Simulation summary

When a Se substitutional on Te (7-fold site) in monoclinic CuAu2Te4 (space group C2/m) (site fraction 1/16) is calculated with PBEsol, the substitution energy E_sub is 0.0 eV. When a neutral vacancy on the Cu sublattice (site 2 of 3) in tetragonal Cu6NbWTe8 (space group P-4m2) (vs. pure elements, 32 atoms/cell) is calculated with BEEF-vdW (remark: doubtful: it includes the strain energy of another functional's geometry), the E_f is -0.1 eV. We ran rev-vdW-DF2 on the (0 0 1) surface plane of anticotunnite Li2O (5.8-Å-thick slab) and found that its ionization potential (IP) is 3.8 eV. We ran r2SCAN on the (11-20) surface plane of hexagonal TiIrGe (space group P-6m2) (6.4-Å-thick slab) and found that its average distance from each atom to its closest neighbor is 2.521 Å, its slab thickness d between the centres of the outermost atoms is 4.903 Å and its minimum nearest-neighbour distance is 2.415 Å. When Pd2Ga3 (space group C2/m) is calculated with SevenNet-l3i5 (machine-learned potential), the volume per atom is 17 Å3/atom. We ran mBEEF on a (100) film of PdZrSb2 (about 8 Å thick (on the ordered crystal's own axes), with Sn for the outermost Sb) and found that its E_vac − E_F is 4.4 eV. We ran r2SCAN on a neutral As vacancy (next to 6 Cu and 1 Mg) in MgCuAs (space group P3m1) (54-atom cell) (remark: doubtful: the average over energy may be far from the value at the Fermi level itself, and can even change the other way) and found that its electronic density of states near the Fermi level (within about 0.4 eV) is 0.130 states/eV per atom. We ran vdW-DF2 on the (10-11) surface of Ag2Cu5 (space group R-3m) (11.5 Å film) and found that its electronic density of states near the Fermi level (within about 0.2 eV) is 0.302 states/eV per atom.